Calculated properties

* NbS2ICl (P-1): HSE06 theoretical least direct gap 2.40 eV
* NaCa3F6 (R-3m): r²SCAN least plasma energy over polarisations 0.01 eV, share of sunlight that a flat surface absorbs 61 %
* Ba3CaMoO7 (P21/m): r²SCAN energy above competing phases -2 meV/atom
* Ti4Hg2ON (P-3m1): r²SCAN net moment 0.00 μB per atom
* BaPdSb (P-6m2): phonons alone in r2SCAN, at 300 K mean free path of electrons at 300 K in r2SCAN 6.6 nm
* MgAg6Sn (Fm-3m): r²SCAN energy of formation -0.02 eV per atom
* Li2VO3(OH) (Pmn2_1): r²SCAN density 2.50 g/cm³, energy above competing phases 39 meV/atom, cohesive energy 4.92 eV/atom
* HfPI (Pmmn): r2SCAN+D4 density 6.30 g/cm³, energy above competing phases 89 meV/atom
* K2LiVCl6 (Fm-3m): r2SCAN+rVV10 largest atomic moment 1.72 μB, magnetisation 0.00 T
* CdSb2S3Br2 (P-3m1): HSE06 theoretical least direct gap 1.23 eV
* Na12MgTe3F8 (I-43m): r²SCAN volume 18.2 Å³ per atom
* K2S3 (Cmc21): r²SCAN energy of formation -0.96 eV per atom [measured: formation enthalpy = -474 kJ/mol (orthorhombic)]